Task: estimate the r2SCAN meta-GGA result for AuSc5Se4 (I4/m).
Answer: permittivity at 633 nm (ε1) -2.3 and permittivity at 633 nm (ε2) 10

Q: What does r2SCAN meta-GGA give for CuMg5O6 (C2/m)?
A: The elastic constant (C44) is 92.4 GPa, the elastic constant (C55) is 105 GPa, the elastic constant (C66) is 113 GPa, the elastic constant (C15) is 40.9 GPa, the elastic constant (C25) is -16.8 GPa and the elastic constant (C35) is 24.4 GPa.